[GGA-PBEsol] MgSn2O5 (Cmcm), -1% uniaxial strain along [010] (remark: doubtful): direction-averaged hole mass mh (harmonic mean) = 1.496 m_0
[r²SCAN] AsNbO4 (Cmmm): direction-averaged hole mass mh (harmonic mean) = 1.393 m_0
[LDA] ordered MoSe1.5Te0.5 (P3m1), under biaxial strain of -0.8% in the (0001) plane: direction-averaged hole mass mh (harmonic mean) = 1.383 m_0
[rev-vdW-DF2] SnCdGe2O4 (Cm) (remark: doubtful): direction-averaged hole mass mh (harmonic mean) = 1.327 m_0
[LAK] AlGaIn2S6 (P-6m2), 0.5 GPa (remark: doubtful): direction-averaged hole mass mh (harmonic mean) = 1.141 m_0
[LDA] Ta3NbO10 (Pm), -0.8% biaxial strain in the (001) plane: direction-averaged hole mass mh (harmonic mean) = 2.019 m_0, elastic strain energy = 2.236 meV/atom, mean in-plane stress (negative in compression) = -3.477 GPa
[r²SCAN] AlBP2 (P3m1), under biaxial strain of +2% in the (0001) plane: direction-averaged hole mass mh (harmonic mean) = 0.417 m_0, elastic strain energy = 9.226 meV/atom, mean in-plane stress (negative in compression) = 4.559 GPa
[GGA-PBEsol] TiZr4O10 (I4/mmm): direction-averaged hole mass mh (harmonic mean) = 0.665 m_0